InGa5AsSb5 (P3m1), +1.2% uniaxial strain along [0001] by r²SCAN → energy relative to the unstrained cell 1.300 meV/atom, uniaxial stress, positive in tension 1.239 GPa
SC16 AsGa (Pa-3, #205), ε_biax = +1.6% in the (001) plane by PET-OMat-S (machine-learned potential) → energy relative to the unstrained cell 4.068 meV/atom, mean in-plane stress, positive in tension 1.844 GPa
AgGaTe2 (I-42d, #122), ε_biax = +1% in the (001) plane by GGA-PBEsol → energy relative to the unstrained cell 0.876 meV/atom, mean in-plane stress, positive in tension 0.507 GPa
As2Mo (Cmc21, #36), +2% biaxial strain in (001), no Poisson relaxation by PET-OMat-S (machine-learned potential) → energy relative to the unstrained cell 13.38 meV/atom, mean in-plane stress, positive in tension 5.885 GPa
InSb (Pmna), +3% uniaxial strain along [001] by GGA-PBEsol (remark: doubtful) → energy relative to the unstrained cell 6.675 meV/atom
C4H10N4O2 (P21/c, #14), shear strain of +1.8% between the [010] and [001] directions by rVV10 → energy relative to the unstrained cell 0.075 meV/atom, shear stress 0.158 GPa
NaSbSr (P63/mmc, #194), uniaxially strained by -0.5% along [1-100] by AM05 → energy relative to the unstrained cell 0.064 meV/atom, uniaxial stress, positive in tension -0.095 GPa
L12-ordered Fe3Pt, +1% biaxial strain in (111), no Poisson relaxation by r²SCAN (remark: doubtful) → energy relative to the unstrained cell 2.424 meV/atom
AuCuSn (I4/mmm, #139), uniaxially strained by +1.2% along [100] by SevenNet-l3i5 (machine-learned potential) → energy relative to the unstrained cell 0.477 meV/atom, uniaxial stress, positive in tension 0.682 GPa
S2Se4TiZr2 (P3m1, #156), ε_biax = +1% in the (0001) plane by r²SCAN+D3(BJ) → energy relative to the unstrained cell 2.040 meV/atom, mean in-plane stress, positive in tension 1.430 GPa
Hg4Mg3Se2Te5 (R3m, #160), +1.6% axial strain along [0001] at fixed cross-section by BEEF-vdW → energy relative to the unstrained cell 1.517 meV/atom, uniaxial stress, positive in tension 0.882 GPa
Ba3Nb2O9Sr (P-3m1, #164), shear strain of +6.75% between the [0001] and [11-20] directions by r²SCAN → energy relative to the unstrained cell 13.60 meV/atom, shear stress 4.093 GPa